DFT results

Tl3PaGe2Te6 in C2/m was studied in r2SCAN+rVV10 shifted to the HSE06 gap, where its refractive index at long wavelengths equals 3.76, its electronic permittivity equals 14.1, its refractive index at 589 nm equals 5.25, its birefringence at long wavelengths equals 0.114, its birefringence at 589 nm equals 0.745 and its onset of direct absorption at 1 per μm equals 1.81 eV.
C15H12N4O4 in P-1 was studied in r2SCAN+rVV10 shifted to the HSE06 gap, where its refractive index at long wavelengths equals 1.83, its electronic permittivity equals 3.36, its refractive index at 589 nm equals 1.89, its birefringence at long wavelengths equals 0.507, its birefringence at 589 nm equals 0.578 and its Abbe number equals 18.
Within r2SCAN+rVV10 shifted to the HSE06 gap, orthorhombic YAgPuS4 in Imma is found to have a refractive index at long wavelengths of 2.60, an electronic permittivity of 6.76, a refractive index at 589 nm of 3.27, a birefringence at long wavelengths of 0.178, a birefringence at 589 nm of 0.945 and an onset of direct absorption at 1 per μm of 1.66 eV.
Within r2SCAN+U shifted to the HSE06 gap, monoclinic NaMo2O2(PO4)(P2O7) in P21/c is found to have a refractive index at long wavelengths of 1.81, an electronic permittivity of 3.27, a refractive index at 589 nm of 1.85, a birefringence at long wavelengths of 0.085, a birefringence at 589 nm of 0.094 and a Abbe number of 24.
Within r2SCAN shifted to the HSE06 gap+SOC, monoclinic NaLiTl2I4 in P2/m is found to have a refractive index at long wavelengths of 2.23, an electronic permittivity of 4.97, a refractive index at 589 nm of 2.38, a birefringence at long wavelengths of 0.120, a birefringence at 589 nm of 0.158 and an onset of direct absorption at 1 per μm of 3.18 eV.
Within r2SCAN shifted to the HSE06 gap, Li2CaP2O7 in R32 is found to have a refractive index at long wavelengths of 1.52, an electronic permittivity of 2.31, a refractive index at 589 nm of 1.53, a birefringence at long wavelengths of 0.001, a birefringence at 589 nm of 0.000 and a Abbe number of 78.
rhombohedral RbPbCl3 in R-3 was studied in r2SCAN+rVV10 shifted to the HSE06 gap, where its refractive index at long wavelengths equals 1.77, its electronic permittivity equals 3.13, its refractive index at 589 nm equals 1.81, its birefringence at long wavelengths equals 0.017, its birefringence at 589 nm equals 0.020 and its Abbe number equals 25.
Within r2SCAN+rVV10 shifted to the HSE06 gap, cubic Ba2Br3Cl in Pn-3m is found to have a refractive index at long wavelengths of 1.77, an electronic permittivity of 3.13, a refractive index at 589 nm of 1.80, a Abbe number of 37, an onset of direct absorption at 1 per μm of 6.23 eV and a calculated onset above band gap of 0.25 eV.
NaFeF3 in Cmcm was studied in r2SCAN+U shifted to the HSE06 gap, where its refractive index at long wavelengths equals 1.48, its electronic permittivity equals 2.20, its refractive index at 589 nm equals 1.49, its birefringence at long wavelengths equals 0.009, its birefringence at 589 nm equals 0.010 and its Abbe number equals 64.
Within r2SCAN shifted to the HSE06 gap, monoclinic Ba2LaPaO6 in P21/c is found to have a refractive index at long wavelengths of 1.93, an electronic permittivity of 3.73, a refractive index at 589 nm of 1.96, a birefringence at long wavelengths of 0.018, a birefringence at 589 nm of 0.019 and a Abbe number of 44.
monoclinic Ce(SeO3)2 in P21/c was studied in r2SCAN shifted to the HSE06 gap, where its refractive index at long wavelengths equals 2.13, its electronic permittivity equals 4.53, its refractive index at 589 nm equals 2.30, its birefringence at long wavelengths equals 0.086, its birefringence at 589 nm equals 0.107 and its onset of direct absorption at 1 per μm equals 2.71 eV.
trigonal Rb3Bi2Cl6F3 in P-3m1 was studied in r2SCAN+rVV10 shifted to the HSE06 gap, where its refractive index at long wavelengths equals 1.79, its electronic permittivity equals 3.20, its refractive index at 589 nm equals 1.83, its birefringence at long wavelengths equals 0.009, its birefringence at 589 nm equals 0.009 and its Abbe number equals 25.
Within r2SCAN shifted to the HSE06 gap, thortveitite-type Zn2V2O7 is found to have a refractive index at long wavelengths of 2.18, an electronic permittivity of 4.75, a refractive index at 589 nm of 2.28, a birefringence at long wavelengths of 0.108, a birefringence at 589 nm of 0.107 and a Abbe number of 16.
Within r2SCAN+rVV10 shifted to the HSE06 gap, Rb3CaSn2Br9 in P-3m1 is found to have a refractive index at long wavelengths of 2.00, an electronic permittivity of 3.99, a refractive index at 589 nm of 2.16, a birefringence at long wavelengths of 0.001, a birefringence at 589 nm of 0.005 and an onset of direct absorption at 1 per μm of 2.69 eV.
Within r2SCAN shifted to the HSE06 gap, AgPaSiO5 in C2/c is found to have a refractive index at long wavelengths of 1.85, an electronic permittivity of 3.42, a refractive index at 589 nm of 1.88, a birefringence at long wavelengths of 0.054, a birefringence at 589 nm of 0.059 and a Abbe number of 36.
Within r2SCAN+rVV10 shifted to the HSE06 gap, triclinic KGdCl4 in P-1 is found to have a refractive index at long wavelengths of 1.70, an electronic permittivity of 2.90, a refractive index at 589 nm of 1.72, a birefringence at long wavelengths of 0.032, a birefringence at 589 nm of 0.034 and a Abbe number of 50.
orthorhombic H4N2SO2 in Fdd2 was studied in r2SCAN+rVV10 shifted to the HSE06 gap, where its refractive index at long wavelengths equals 1.60, its electronic permittivity equals 2.57, its refractive index at 589 nm equals 1.61, its birefringence at long wavelengths equals 0.072, its birefringence at 589 nm equals 0.075 and its Abbe number equals 73.
Within r2SCAN shifted to the HSE06 gap, LiAgPd2F8 in Cmmm is found to have a refractive index at long wavelengths of 2.39, an electronic permittivity of 5.71, a refractive index at 589 nm of 2.41, a birefringence at long wavelengths of 0.510, a birefringence at 589 nm of 0.769 and an onset of direct absorption at 1 per μm of 1.27 eV.
Within r2SCAN+rVV10 shifted to the HSE06 gap, rhombohedral BaCa3Br8 in R-3m is found to have a refractive index at long wavelengths of 1.76, an electronic permittivity of 3.10, a refractive index at 589 nm of 1.79, a birefringence at long wavelengths of 0.036, a birefringence at 589 nm of 0.038 and a Abbe number of 35.
Within r2SCAN shifted to the HSE06 gap, orthorhombic CsBaInF6 in Imma is found to have a refractive index at long wavelengths of 1.46, an electronic permittivity of 2.14, a refractive index at 589 nm of 1.47, a birefringence at long wavelengths of 0.012, a birefringence at 589 nm of 0.013 and a Abbe number of 82.
monoclinic TlCuFeF6 in C2 was studied in r2SCAN+U shifted to the HSE06 gap, where its refractive index at long wavelengths equals 1.56, its electronic permittivity equals 2.44, its refractive index at 589 nm equals 1.58, its birefringence at long wavelengths equals 0.041, its birefringence at 589 nm equals 0.045 and its Abbe number equals 41.
Within r2SCAN+rVV10 shifted to the HSE06 gap, C26H18N4 in P-1 is found to have a refractive index at long wavelengths of 2.13, an electronic permittivity of 4.55, a refractive index at 589 nm of 2.55, a birefringence at long wavelengths of 0.879, a birefringence at 589 nm of 1.694 and an onset of direct absorption at 1 per μm of 1.22 eV.
Within r2SCAN+U shifted to the HSE06 gap, triclinic CoAlW2O8 in P-1 is found to have a refractive index at long wavelengths of 2.40, an electronic permittivity of 5.75, a refractive index at 589 nm of 2.47, a birefringence at long wavelengths of 0.118, a birefringence at 589 nm of 0.147 and an onset of direct absorption at 1 per μm of 1.21 eV.
Within r2SCAN shifted to the HSE06 gap, monoclinic RbAcPtO3 in C2/m is found to have a refractive index at long wavelengths of 2.13, an electronic permittivity of 4.52, a refractive index at 589 nm of 2.21, a birefringence at long wavelengths of 0.201, a birefringence at 589 nm of 0.260 and an onset of direct absorption at 1 per μm of 3.47 eV.
RbHgPd2F8 in P-1 was studied in r2SCAN shifted to the HSE06 gap, where its refractive index at long wavelengths equals 2.44, its electronic permittivity equals 5.96, its refractive index at 589 nm equals 1.63, its birefringence at long wavelengths equals 1.691, its birefringence at 589 nm equals 0.670 and its onset of direct absorption at 1 per μm equals 0.66 eV.
tetragonal CaLaON in P4/mmm was studied in r2SCAN shifted to the HSE06 gap, where its refractive index at long wavelengths equals 2.35, its electronic permittivity equals 5.52, its refractive index at 589 nm equals 2.47, its birefringence at long wavelengths equals 0.149, its birefringence at 589 nm equals 0.340 and its onset of direct absorption at 1 per μm equals 1.46 eV.
CsAgFe2Br8 in P-3 was studied in r2SCAN+U+rVV10 shifted to the HSE06 gap, where its refractive index at long wavelengths equals 2.03, its electronic permittivity equals 4.12, its refractive index at 589 nm equals 2.25, its birefringence at long wavelengths equals 0.030, its birefringence at 589 nm equals 0.087 and its onset of direct absorption at 1 per μm equals 2.48 eV.
monoclinic RbAgZrTe2S in P21/m was studied in r2SCAN+rVV10 shifted to the HSE06 gap, where its refractive index at long wavelengths equals 2.96, its electronic permittivity equals 8.78, its refractive index at 589 nm equals 3.51, its birefringence at long wavelengths equals 0.434, its birefringence at 589 nm equals 0.702 and its onset of direct absorption at 1 per μm equals 0.88 eV.
Within r2SCAN shifted to the HSE06 gap, Ba3Sb2O8 in R-3m is found to have a refractive index at long wavelengths of 1.85, an electronic permittivity of 3.41, a refractive index at 589 nm of 1.88, a birefringence at long wavelengths of 0.027, a birefringence at 589 nm of 0.028 and a Abbe number of 35.
Within r2SCAN+rVV10 shifted to the HSE06 gap, orthorhombic (HBr)2(HI) in Cmc21 is found to have a refractive index at long wavelengths of 1.79, an electronic permittivity of 3.20, a refractive index at 589 nm of 1.83, a birefringence at long wavelengths of 0.251, a birefringence at 589 nm of 0.283 and a Abbe number of 25.
C9H10N2OS in P21 was studied in r2SCAN+rVV10 shifted to the HSE06 gap, where its refractive index at long wavelengths equals 1.79, its electronic permittivity equals 3.20, its refractive index at 589 nm equals 1.84, its birefringence at long wavelengths equals 0.173, its birefringence at 589 nm equals 0.188 and its Abbe number equals 19.
Within r2SCAN+rVV10 shifted to the HSE06 gap, K2AgYCl6 in P21/c is found to have a refractive index at long wavelengths of 1.72, an electronic permittivity of 2.96, a refractive index at 589 nm of 1.75, a birefringence at long wavelengths of 0.010, a birefringence at 589 nm of 0.011 and a Abbe number of 40.